DFT results

ZrRuFeSi (F-43m); PBEsol; calculated minimum direct energy gap: 0.318 eV
AgRbBi2S4 (C2); AM05; V/N: 29.4 Å³/atom
MgCN2 (R-3m), +1% biaxial strain in the (0001) plane; PBEsol; lowest optical-branch frequency at the BZ center (negative for an imaginary mode): 252.2 cm⁻¹; direction-averaged optical dielectric constant: 3.371; directionally averaged long-wavelength refractive index: 1.836; Δn (ne − no): 0.547
La3AuGa2 (P4/mmm), -0.75% biaxial strain in the (001) plane; PET-OMat-S (machine-learned potential); total energy per atom referenced to zero strain: 0.532 meV atom⁻¹; mean biaxial stress (tension positive): -0.434 GPa